First-principles data

Q: What does PBEsol give for W substituting for La in rhombohedral LaAlO3 (space group R-3c) (1 in 8) (remark: doubtful)?
A: The maximum local spin moment is 1.586 Bohr magnetons.